1. Pt8Hg(0001) (P-3m1, no. 164): r2SCAN meta-GGA E_vac − E_F 5.27 eV